Ru(0001), with a full layer of H in fcc hollows, O atom (bonded to S) of intact adsorbed SO2, coverage 0.99 per nm² by PBEsol ΔSCF on r2SCAN+rVV10 geometries (remark: a bond of the surface opens) → core-level O 1s binding energy (from the Fermi level, calibrated to one measured line) 530.21 eV
OH-terminated anatase TiO<sub>2</sub>(001) (4.7 terminal OH nm⁻²), surface O atom (bonded to Ti, and to Ti of the adsorbate; 0.1 Å above the adsorbate-free surface's top heavy atom) beside the adsorbed product of the step O-TiF3* + H2O → O-TiF2(OH)* + HF (earlier: TiF4 binds at O-H and loses F as HF), coverage 0.78 per nm² by HSE06 ΔSCF on r2SCAN+rVV10 geometries (remark: its lab check passed, but had no case like this; the real surface's full reconstruction is left out; the product may have lower forms) → core-level O 1s binding energy (from the vacuum level of the adsorbate-free surface, calibrated to one measured line) 535.87 eV, core-level O 1s binding-energy shift (relative to the substrate's own line) 0.12 eV
La<sub>2</sub>O<sub>3</sub>(0001) (hexagonal, hydroxylated, 10.0 OH/nm²), surface O atom (bonded to H and 3 La, and to Hf of the adsorbate; donating an H bond to N; 0.2 Å below the adsorbate-free surface's top heavy atom) beside the adsorbed product of the step O-Hf(NEtMe)3* + H2O → O-Hf(NEtMe)2(OH)* + HNEtMe (earlier: Hf(NEtMe)4 binds at O-H and loses NEtMe as HNEtMe), coverage 0.83 per nm² by r2SCAN ΔSCF on r2SCAN+rVV10 geometries (remark: its lab check passed, but had no case like this; one of several forms of this termination; the surface is metastable, as it has a lower form; the product may have lower forms; a little less sure, as it converged slowly) → core-level O 1s binding energy (from the vacuum level of the adsorbate-free surface, calibrated to one measured line) 533.93 eV
hydroxylated monoclinic HfO2(-111), with 2.3 terminal OH and 2.3 bridging OH per nm², surface O atom (bonded to 3 Hf, and to Al of the adsorbate; 1.1 Å below the adsorbate-free surface's top heavy atom) beside intact adsorbed AlMeCl2, coverage 0.76 per nm² by PBEsol ΔSCF on r2SCAN+rVV10 geometries (remark: its lab check passed, but had no case like this; a bond of the surface opens) → core-level O 1s binding energy (from the vacuum level of the adsorbate-free surface, calibrated to one measured line) 535.52 eV, core-level O 1s binding-energy shift (relative to the substrate's own line) 0.18 eV
amorphous SiO<sub>2</sub> surface with OH at an areal density of 4.1 nm⁻², surface O atom (bonded to H and Si, and to Nb of the adsorbate; level with the adsorbate-free surface's top heavy atom) beside the adsorbed product of the step O-H* + O-NbF4* → (O)2NbF3* + HF (earlier: NbF5 monomer binds at O-H and loses F as HF), coverage 0.69 per nm² by PBEsol ΔSCF on r2SCAN+rVV10 geometries (remark: its lab check passed, but had no case like this; one small patch, and a learned potential made the glass; the surface is metastable, as it has a lower form; the product may have lower forms) → core-level O 1s binding energy (from the vacuum level of the adsorbate-free surface, calibrated to one measured line) 539.94 eV, core-level O 1s binding-energy shift (relative to the substrate's own line) 1.78 eV
bare zinc-blende ZnS(110), O atom (bonded to H and C; donating an H bond to S) of intact adsorbed acetic acid, coverage 0.82 per nm² by HSE06 ΔSCF on r2SCAN+rVV10 geometries (remark: its lab check passed, but had no case like this) → core-level O 1s binding energy (from the vacuum level of the adsorbate-free surface, calibrated to one measured line) 539.44 eV
rutile SnO<sub>2</sub>(110) bearing terminal and bridging OH at 4.7 and 4.7 nm⁻² respectively, surface O atom (bonded to 2 Sn; accepting an H bond from N, accepting an H bond from O; 0.7 Å below the adsorbate-free surface's top heavy atom) beside the adsorbed product of the step (O)2Sn(NMe2)2* + H2O → (O)2Sn(NMe2)(OH)* + HNMe2 (earlier: Sn(NMe2)4 binds at O-H and loses NMe2 as HNMe2, then the grafted group loses NMe2 as HNMe2 to another O-H), coverage 0.78 per nm² by HSE06 ΔSCF on r2SCAN+rVV10 geometries (remark: its lab check passed, but had no case like this; one NMe2 had taken a further hydrogen beforehand, which the equation doesn't show; the product may have lower forms) → core-level O 1s binding energy (from the vacuum level of the adsorbate-free surface, calibrated to one measured line) 535.49 eV, core-level O 1s binding-energy shift (relative to the substrate's own line) -0.55 eV
fluorinated wurtzite ZnO(10-10) with 11.9 F per nm², surface O atom (bonded to Zn, and to W of the adsorbate; 0.2 Å above the adsorbate-free surface's top heavy atom) beside reacted WF6 (split into F5W (on O and Zn) and F (on Zn)), coverage 0.75 per nm² by HSE06 ΔSCF on r2SCAN+rVV10 geometries (remark: its lab check passed, but had no case like this; the surface is metastable, as it has a lower form; other products may be lower; less sure, as electrons probably drifted into a level that the hole pulls down) → core-level O 1s binding energy (from the vacuum level of the adsorbate-free surface, calibrated to one measured line) 538.94 eV, core-level O 1s binding-energy shift (relative to the substrate's own line) 1.69 eV